DFT results

DD-RSH-CAM run on CsNaTiO3 (Cmcm), sodium vacancy defect (VNa) (remark: further charges may be stable) finished: transition level above valence band (+1/0) = 1.86 eV, transition level below conduction band (+1/0) = 5.34 eV
r2SCAN+rVV10 with HSE06 band edges run on hexagonal boron nitride, boron-site barium (BaB) finished: transition level above valence band (+1/0) = 1.52 eV, transition level below conduction band (+1/0) = 4.00 eV, transition level above valence band (0/-1) = 2.40 eV, transition level below conduction band (0/-1) = 3.12 eV
r2SCAN with HSE06 band edges run on Ag6W3O8(TeO3)4 (C2/c), tellurium-site manganese (MnTe), Wyck. 8f, x/a = 0.08, y/b = 0.36, z/c = 0.04 finished: transition level above valence band (+3/+2) = 0.33 eV
r2SCAN with HSE06 band edges run on KSc2F7 (Cmmm), fluorine interstitial (F_i) finished: transition level above valence band (+1/0) = 0.75 eV
r2SCAN with HSE06 band edges run on Zn4P6ON12 (I-43m), Zn on N's site (remark: further charges may be stable) finished: transition level above valence band (+3/+1) = 2.09 eV, transition level below conduction band (+3/+1) = 2.54 eV, transition level below conduction band (-1/-3) = 0.01 eV
PBE0 run on rhombohedral lanthanum aluminate (R-3c), magnesium–vacancy defect pair (MgAl–VAl) (remark: the host may rearrange around Mg_Al–v_Al(0); a level of Mg_Al–v_Al may be missing) finished: transition level above valence band (0/-2) = 1.72 eV
r2SCAN with HSE06 band edges run on Ta2O3(TeO3)2 (P2_1/c), tantalum-site tungsten (WTa), site multiplicity 4, Wyckoff letter e, coordinates 0.37 0.0 0.6 (remark: further charges may be stable) finished: transition level above valence band (+1/-1) = 3.70 eV, transition level below conduction band (+1/-1) = 0.97 eV, transition level above valence band (-1/-2) = 3.91 eV, transition level below conduction band (-1/-2) = 0.76 eV, transition level above valence band (-2/-3) = 4.26 eV, transition level below conduction band (-2/-3) = 0.41 eV
HSE06 hybrid DFT run on CaY2ZrO6 (R3), calcium vacancy defect (VCa) finished: transition level above valence band (+3/+2) = 0.93 eV